Calculated properties

r²SCAN+rVV10 run on Si2Se3 (Cmcm) finished: average volume per atom = 27.0 Å^3/atom
HSE06 run on AgAl2SbSe2 (I-4m2) finished: calculated electronic band gap = 1.08 eV
r²SCAN run on Pd3RhSe4 (P2/m) (remark: the magnetic order is undecided) finished: highest magnetic moment on any atom = 0.29 μB, saturation magnetization = 0.03 T, abs(P(E_F)) = 4 %
r²SCAN+rVV10 run on CsIn4Bi3 (P-3m1) finished: average volume per atom = 39.0 Å^3/atom
r²SCAN run on K4LiSn2N3 (P212121) finished: ΔH_f = -0.25 eV atom⁻¹
r²SCAN run on Ac2Fe3Si4 (Cmcm) finished: shear modulus G = 57 GPa, tensile modulus = 140 GPa
r²SCAN run on (311) triiron aluminide surface (Fm-3m) finished: E_surf = 2.21 J m⁻²
r²SCAN run on KAg2F6 (P4/m) finished: calculated density = 4.04 g/cm^3, E_coh = 3.02 eV atom⁻¹
r²SCAN run on Fe3Rh3Pt2 (R-3m) finished: highest magnetic moment on any atom = 3.31 μB, saturation magnetization = 1.26 T, abs(P(E_F)) = 28 %, ferromagnetic stabilization energy relative to the lowest competing magnetic order = 50 meV per magnetic atom
r²SCAN run on (131) LaThCo4B4 surface (Cmmm), no spin finished: E_surf = 2.05 J m⁻²
r²SCAN run on TaMoO4 (I41md) finished: net spin moment = 0.00 Bohr magnetons per atom
r²SCAN run on Ca2Si3S (R-3m) finished: ΔH_f = -1.00 eV atom⁻¹
r²SCAN run on SrCuF4 (I4/mcm) finished: highest magnetic moment on any atom = 0.76 μB, saturation magnetization = 0.00 T, ferromagnetic stabilization energy relative to the lowest competing magnetic order = -1 meV per magnetic atom
r²SCAN run on Ga3AlO6 (P21/c) finished: average volume per atom = 10.2 Å^3/atom
r²SCAN run on Cu4ZrO4 (P-1) finished: ΔH_f = -1.48 eV atom⁻¹
an optimally tuned hybrid (PBE-based) run on monoclinic arsenic telluride finished: tuned fraction of short-range exact exchange = 18.7 %, spread of the WF selected for tuning = 5.47 Å²
r²SCAN+rVV10 run on Au7Mo2Te4 (P-3), no spin finished: average volume per atom = 21.5 Å^3/atom
r²SCAN run on Li2RhGeO6 (Pnn2) finished: net spin moment = 0.00 Bohr magnetons per atom
r²SCAN+U+rVV10 run on Ta2VO7 (P21/c) finished: average volume per atom = 11.2 Å^3/atom
r²SCAN+rVV10 run on Cr2RuSb6 (P21/c) finished: calculated electronic band gap = 0.19 eV
PBEsol run on Zr2Co2NiCuAl2 (R3m) finished: shear modulus G = 56 GPa, tensile modulus = 151 GPa
r²SCAN+rVV10 run on BiSbS (P4/nmm) finished: average volume per atom = 25.8 Å^3/atom
r²SCAN+U+rVV10 run on Ni14O13F2 (Immm) finished: bulk elastic modulus = 188 GPa
r²SCAN run on alpha-bismuth oxide finished: calculated minimum direct band gap = 2.76 eV [lab value: Bi2O3 (β, tetragonal, P-421c): band gap = 2.58 eV]
r²SCAN+rVV10 run on LiBiCdGeTe4 (Pmmm) finished: ΔH_f = -0.35 eV atom⁻¹
r²SCAN run on Rh6SbTe15 (R3) finished: ΔH_f = -0.41 eV atom⁻¹
PBEsol run on Zr2VFe3 (P63/mmc) finished: ΔH_f = -0.27 eV atom⁻¹
r²SCAN run on TiV3B8 (P6/mmm) finished: calculated density = 5.01 g/cm^3, energy above the lowest-energy combination of other phases = 5 meV atom⁻¹, E_coh = 6.54 eV atom⁻¹, N(E_F) = 0.36 per eV per atom
r²SCAN run on AlTi4Mo16S32 (P-43m) finished: ΔH_f = -0.95 eV atom⁻¹
HSE06 run on K2Ba4Fe4Sn3O17 (R32) finished: calculated electronic band gap = 2.56 eV
r²SCAN+rVV10 run on PtIn2GeS5 (P-1) finished: ΔH_f = -0.65 eV atom⁻¹
r²SCAN run on Sc6Ni8Ir8Si7 (Fm-3m), (331) surface, no spin finished: E_surf = 2.11 J m⁻²